DFT results

Task: estimate the HSE06-D3(BJ)//r2SCAN+rVV10 result for the reaction LaCl3* + pyridine(g) → LaCl3(py)* (py = pyridine) at a top La atom (originally bonded to 6 O) on bare hexagonal La2O3(0001) (1.20 nm² cell) (remark: not checked against measurements; a state may be metastable).
Answer: reaction energy of the ligand's uptake -0.50 eV